Hf-site Pb in baddeleyite-type hafnia (charge -1, spin 1/2, about C1 symmetry, nucleus: Hf with 7 O at 1.99 to 2.25 Å, 3.93 Å from the atom with the most spin) was studied in HSE06 hybrid DFT (remark: this charge is never the stable one; the isotropic part lacks core polarization), where its principal ¹⁷⁷Hf hyperfine value (smallest in size) equals 5.01 MHz, its principal ¹⁷⁷Hf hyperfine value (middle in size) equals 5.32 MHz and its principal ¹⁷⁷Hf hyperfine value (largest in size) equals 7.72 MHz.